Calculated properties

Within HSE, Au3VSSe3 (R3m) is found to have a cell volume per atom of 27.1 Å3/atom. Mg3Ti2Ru (P4/mmm) was studied in r²SCAN, where its ρ_0 × λ (∥ c) equals 31.96 10⁻¹⁶ Ω m².